| Compound | Symmetry | System | Theory | Remark | Residual resistivity of one spin channel alone (spin parallel to the starting moments) [μΩ cm] | Residual resistivity of one spin channel alone (spin antiparallel to the starting moments) [μΩ cm] |
|---|---|---|---|---|---|---|
| dicobalt silicide | Pnma | silicon atoms randomly occupying cobalt lattice sites, defect site fraction 3.1/100 overall, 5% on Co sites, FM initial guess, static ions, mean over x, y and z | PBEsol + Kubo-Greenwood | may be somewhat high, as the method gives the perfect crystal a resistivity too; unreliable and perhaps mostly an artifact, as the method gives even the perfect crystal a sizable resistivity; the host has few or slow carriers, so it may be off severalfold; any ferromagnetism of this host is weak, and may not be real | 200 | 370 |